First-principles data

| formula | symmetry | functional | remark | formation energy per atom [eV/atom] |
|---|---|---|---|---|
| TaNb2AsSb2 | Imm2, #44 | PET-OMAD-S (machine-learned potential) | - | -0.31 |
| cadmium tin selenide (Cd3SnSe4) | I-42m, #121 | HSE06 | - | -0.58 |
| W-Ta compound W3Ta | Pm-3n, #223 | rev-vdW-DF2 | doubtful: it includes the strain energy of another functional's geometry | 0.12 |
| SrGaSn3 | I4mm | SOGGA11 | - | -0.46 |
| Mn-In-Ga compound Mn2InGa2 | Cmmm, #65 | r2SCAN | not the ground state; doubtful | -0.04 |
| SrRuCdH6 | Cm | RPA@r2SCAN | - | -0.27 |
| BiSb3S4Te2 | Cm, #8 | HSE06+D3(BJ) | - | -0.31 |
| Ba2In | I4/mcm | OFR2 | doubtful: it includes the strain energy of another functional's geometry | -0.33 |
| sodium lithium sulfide (NaLi3S2) | P-4m2, #115 | PBEsol | - | -1.23 |
| Zr2WIn | P4/mmm | PET-OMat-S (machine-learned potential) | - | -0.14 |
| In3AlSbAs3 | R3m | PET-OMat-S (machine-learned potential) | - | -0.23 |
| VZr2Se3S3 | P1, #1 | BEEF-vdW | - | -1.19 |
| Cd3SnTe4 | I-42m | PET-OMat-S (machine-learned potential) | - | -0.35 |
| MgTiRhIn | F-43m | HSE06 | - | -0.51 |
| Ti-Co-Al compound Ti2Co3Al | P4/mmm, #123 | r2SCAN | - | -0.49 |
| La-Ag-Cu compound La2AgCu | Amm2, #38 | HSE06 | - | -0.20 |
| Sc-Pd-Cu compound ScPd2Cu | P4/mmm, #123 | PBEsol | - | -0.72 |
| PbMg2ZnSeTe3 | Amm2, #38 | HSE06 | - | -0.71 |
| Li4CuNBr2 | Immm | r2SCAN | - | -1.08 |
| francium zinc iodide (FrZnI3) | P6_3/mmc, #194 | HSE06 | - | -1.11 |
| rubidium lithium thorium oxide (Rb2Li2ThO4) | C2/m, #12 | PBEsol | - | -2.32 |
| zinc ruthenium boride (ZnRu2B2) | P4/mbm, #127 | HSE06 | - | -0.28 |
| Ba-Lu-In compound BaLuIn2 | P4/mmm, #123 | AM05 | doubtful: it includes the strain energy of another functional's geometry | -0.41 |
| Sc-Ni-Hg compound Sc3Ni2Hg | P4/mmm, #123 | BLYP | - | -0.56 |